Calculated properties

Task: estimate the HSE result for Ag$_{2}$P$_{2}$S$_{11}$Ti$_{2}$ (No. 62).
Answer: theoretical min. direct gap 1.62 eV and theoretical SOC-corrected band gap 1.58 eV

Task: estimate the r²SCAN result for K2InNpO6 (Fm-3m).
Answer: theoretical min. direct gap 1.22 eV and theoretical SOC-corrected band gap 0.86 eV